NiPtSe2 (Pnnm), on the lattice of NiPdSe2 by HSE06 → electronic DOS in a window of about ±0.2 eV centered on the Fermi energy 0.318 states/eV per atom
tetragonal NpAu2Ge2 (I4/mmm), +0.75% uniaxial strain along [100] by r²SCAN (remark: not the ground state; doubtful: the cells may be in different spin or electronic states, so their differences needn't come from the stated change) → electronic DOS in a window of about ±0.2 eV centered on the Fermi energy 1.275 states/eV per atom, DOS spin polarization near E_F 80.16 %, highest spin moment of any atom 3.927 μB, strain energy per atom 74.63 meV/atom, uniaxial stress (tension positive) 0.690 GPa
NbAg2 (P6/mmm), +1.12% shear strain between [0001] and [1-100] by HSE06 → electronic DOS in a window of about ±0.2 eV centered on the Fermi energy 0.208 states/eV per atom, average band velocity magnitude at E_F 6.545 10⁵ m/s, strain energy per atom 0.278 meV/atom, tangential stress 0.452 GPa
tetragonal FeMnPt3Ni (P4mm) by WC (remark: not the ground state) → electronic DOS in a window of about ±0.2 eV centered on the Fermi energy 1.224 states/eV per atom, DOS spin polarization near E_F -12.28 %, highest spin moment of any atom 3.532 μB
rhombohedral Au6Al (R-3), at 5 GPa by PBEsol → electronic DOS in a window of about ±0.2 eV centered on the Fermi energy 0.310 states/eV per atom
orthorhombic W2CoAg (Pmm2), at 6 GPa by LDA → electronic DOS in a window of about ±0.2 eV centered on the Fermi energy 0.813 states/eV per atom, average band velocity magnitude at E_F 3.315 10⁵ m/s
trigonal SrIr2O6 (P-31m) by HSE06 → electronic DOS in a window of about ±0.2 eV centered on the Fermi energy 0.111 states/eV per atom, DOS spin polarization near E_F -100 %, highest spin moment of any atom 1.102 μB
monoclinic FePd4Co4 (C2/m) by r²SCAN → electronic DOS in a window of about ±0.2 eV centered on the Fermi energy 0.534 states/eV per atom, DOS spin polarization near E_F -59.42 %, highest spin moment of any atom 3.395 μB
rhombohedral Ag3Co3Al (R3m), spins ferromagnetic by AM05 → electronic DOS in a window of about ±0.2 eV centered on the Fermi energy 1.052 states/eV per atom, DOS spin polarization near E_F -55.70 %, highest spin moment of any atom 1.713 μB
B20 CrSi by MN12-SX → electronic DOS in a window of about ±0.2 eV centered on the Fermi energy 0.427 states/eV per atom
tetragonal Ca2MgHg4Ga3 (P-4m2), on the lattice of Ca2MgAu4Ga3 by HSE12+SOC → electronic DOS in a window of about ±0.2 eV centered on the Fermi energy 0.314 states/eV per atom
trigonal Ta2SnS4Se2 (P3m1) by r2SCAN+D3(BJ) → electronic DOS in a window of about ±0.2 eV centered on the Fermi energy 0.640 states/eV per atom
orthorhombic NiAg5 (Cmmm) by PBEsol → electronic DOS in a window of about ±0.2 eV centered on the Fermi energy 0.365 states/eV per atom, G_H 38.21 GPa, VRH-averaged elastic modulus E 104.5 GPa, VRH Poisson's ratio 0.367, longitudinal wave velocity of the polycrystalline aggregate 4.142 km/s, transverse wave speed c_T in a polycrystalline solid 1.897 km/s
tetragonal SrPtCuGa2 (P4/nmm), +1.5% biaxial strain in the (001) plane by optB88-vdW (remark: doubtful) → electronic DOS in a window of about ±0.2 eV centered on the Fermi energy 0.486 states/eV per atom
tetragonal La2FeGaC (P4/mmm), on the lattice of Sc2FeGaC by r²SCAN → electronic DOS in a window of about ±0.2 eV centered on the Fermi energy 0.630 states/eV per atom, DOS spin polarization near E_F 6.77 %, highest spin moment of any atom 0.867 μB
monoclinic In3GaTe3Se (Cm), +0.75% uniaxial strain along [010] by PBEsol → electronic DOS in a window of about ±0.2 eV centered on the Fermi energy 0.418 states/eV per atom, strain energy per atom 0.165 meV/atom, uniaxial stress (tension positive) 0.295 GPa
orthorhombic ordered ZnGa0.5In0.5 (Pmma) by MS-PBEl → electronic DOS in a window of about ±0.2 eV centered on the Fermi energy 0.330 states/eV per atom
orthorhombic MnFe3PtNi (Pmm2) by LDA (remark: doubtful) → electronic DOS in a window of about ±0.2 eV centered on the Fermi energy 1.224 states/eV per atom, DOS spin polarization near E_F -13.08 %, highest spin moment of any atom 2.305 μB, E_MCA (positive: easy axis, negative: easy plane) 0.209 meV/atom, magnetocrystalline anisotropy energy density (positive for an easy axis) 3.030 MJ/m³, orbital magnetic moment μ_L of the most magnetic species 0.051 μB
tetragonal RbSbV2O6 (I-42m), at 6 GPa by PBEsol → electronic DOS in a window of about ±0.2 eV centered on the Fermi energy 0.404 states/eV per atom, DOS spin polarization near E_F -2.42 %, highest spin moment of any atom 0.160 μB
tetragonal RuPt2Ni2Ga5 (P4mm), on the lattice of RuPt2Ni2Al5 by r²SCAN → electronic DOS in a window of about ±0.2 eV centered on the Fermi energy 0.341 states/eV per atom
rhombohedral PtNiF2 (R-3m), +3.6% biaxial strain in the (0001) plane, other dimensions held by LDA → electronic DOS in a window of about ±0.2 eV centered on the Fermi energy 1.014 states/eV per atom, average band velocity magnitude at E_F 2.034 10⁵ m/s, DOS spin polarization near E_F 4.50 %, highest spin moment of any atom 1.585 μB
rhombohedral CuTiNS (R-3m), at 8 GPa by LDA → electronic DOS in a window of about ±0.2 eV centered on the Fermi energy 0.125 states/eV per atom
rhombohedral PtNi2Cd4 (R-3m) by PBEsol → electronic DOS in a window of about ±0.2 eV centered on the Fermi energy 0.434 states/eV per atom
tetragonal LaCuZnGe2 (I-4m2) by BEEF-vdW → electronic DOS in a window of about ±0.2 eV centered on the Fermi energy 0.474 states/eV per atom